| Compound | Symmetry | Case | Theory | Remark | Result |
|---|---|---|---|---|---|
| Ta2Nb3Fe | Cm | - | r2SCAN+rVV10 | - | net spin moment 0.1 Bohr magnetons per atom |
| In6GaP4As3 | Cm | neutral As-site vacancy (next to 1 Ga and 3 In), 42-atom simulation cell | HSE | doubtful | net μ_spin per cell 0.500 μB; max. atomic spin moment ms 0.090 μB |
| Ga4Al2P3Sb3 | P3m1 | Sn-on-Ga substitution (site 4 of 4), 1-in-12 replacement | HSE | doubtful: it includes the strain energy of another functional's geometry | substitution energy 1.3 eV |
| Ni3Fe | P6_3/mmc | Ru-on-Fe substitution, 1-in-6 replacement | GGA-PBEsol | - | lattice parameter a 4.959 angstrom; unit-cell parameter c 4.029 angstrom; average bond length at the dopant site (12 nearest neighbors) 2.494 angstrom; relative change in mean atomic volume 1.177 % |
| In3SeF7 | - | 2D sheet | TASK | doubtful | E_vac − E_VBM 8.0 eV |
| NiCu2Al(11-20) slab | R3m | slab thickness = 5.2 Å | HSE | - | computed bandgap energy 0.0 eV |
| WAl12 | Im-3 | Ge substituting for W, 1 in 4 | r²SCAN | - | density of states within about 0.4 eV of the Fermi energy 0.302 states/eV per atom |
| MgHf5Ir6 | C2/m | Ru-on-Ir substitution (next to 6 Hf, 4 Ir and 2 Mg), 1-in-12 replacement | r²SCAN | - | substitution energy 0.3 eV |
| HfZr2N | Immm | neutral O interstitial, supercell size: 36 atoms, reference: pure elements | GGA-PBEsol | - | defect formation energy -5.4 eV |
| ZrAu2(110) slab | I4/mmm | slab thickness = 12.5 Å | LDA | - | density of states within about 0.2 eV of the Fermi energy 0.541 states/eV per atom |
| ScInSb6Se8Te4 | - | 2D sheet | HSE | doubtful | electron affinity χ 4.9 eV |
| Mg3Y3AgCuZn | P3 | Sn-on-Zn substitution, 1-in-6 replacement | HSE03 | - | density of states within about 0.4 eV of the Fermi energy 0.700 states/eV per atom |